DFT results

| Formula | Space group | Theory | Result |
|---|---|---|---|
| Cs<sub>3</sub>SrBiZrTe<sub>3</sub> | P2<sub>1</sub> | r2SCAN meta-GGA | density 4.45 g/cm³; energy above competing phases 102 meV/atom; cohesive energy 3.24 eV/atom |
| Hf-Pd-Al compound HfPd<sub>5</sub>Al<sub>2</sub> | I4/mmm | r2SCAN meta-GGA | density 10.61 g/cm³; energy above competing phases 9 meV/atom; cohesive energy 5.16 eV/atom; states at Fermi level 0.26 per eV per atom |